Calculated properties

1. MgGa2SeSTe2 (space group P1): GLLB-SC CBM effective mass 0.23 m₀
2. ScCo6Ge4Si2 (space group No. 191): DFT-PBEsol bulk elastic modulus 194 GPa
3. Y7Co2Te2 (space group No. 44), P-on-Te substitution (8-fold site), on 1 of 6 sublattice sites: DFT-r2SCAN lattice parameter along the a axis 3.870 Å, unit cell dimension b 15.49 Å, length of lattice vector c 9.491 Å, mean dopant–neighbour distance over the 8 closest atoms 3.034 Å, ΔV_atom/V_atom -1.734 %
4. YbAl2 (space group Fd-3m), Cd substituting for Al, 1 in 16: r2SCAN+rVV10 ΔE_sub 0.51 eV
5. YSi2 (space group P6/mmm), Ir substituting for Si, 1 in 24: DFT-HSE06 DOS within ~0.4 eV of EF 0.399 states/eV per atom
6. Cs2GeCl5Br(100) slab (space group No. 107), t_film = 11.0 Å: DFT-r2SCAN calculated VBM–CBM gap 2.33 eV
7. VIr7 (space group No. 225): DFT-PBEsol DOS within ~0.4 eV of EF 0.787 states/eV per atom
8. LaSc2NO2(11-20) slab (space group No. 164), t_film = 9.7 Å: DFT-HSE06 DOS within ~0.2 eV of EF 0.227 states/eV per atom
9. 4H-Ge, substitutional Ti (site 2 of 2), on 1 of 32 sublattice sites: MACE-MPA-0 (machine-learned potential) ΔE_sub 1.50 eV
10. Ti2Se (space group C2/m), (100) surface, 20.6 Å film: DFT-HSE06 work function φ 4.22 eV
11. Ba2O(100) slab (space group No. 129), t_film = 12.6 Å: DFT (LDA) calculated VBM–CBM gap 0.00 eV
12. HoFe2B2 (space group No. 139): PBEsol+SOC net magnetization 0.98 μ_B/atom